Compound & Case & Functional & Remark & F 1s XPS peak position on a binding-energy scale zeroed at the adsorbate-free surface's vacuum level and calibrated with one measured line [eV] \\
\hline
amorphous SiO₂ with a surface OH density of 4.1 nm⁻² & F atom (in C2F3O2; bonded to C; one of 3 alike) of the adsorbed product of the step OH* + CF3COOH → O2CCF3* + H2O, coverage 0.69 per nm² & PBEsol ΔSCF on r2SCAN+rVV10 geometries & its lab check passed, but had no case like this; one small patch, and a learned potential made the glass; the surface is metastable, as it has a lower form; the product may have lower forms & 693.94 \\
amorphous HfO₂ with a surface OH density of 6.7 nm⁻² & F atom (bonded to Hf of the surface; accepting an H bond from O) of reacted F2 (split into 2 × F (on Hf)), coverage 0.84 per nm² & PBEsol ΔSCF on r2SCAN+rVV10 geometries & its lab check passed, but had no case like this; one small patch, and a learned potential made the glass; other products may be lower & 689.27 \\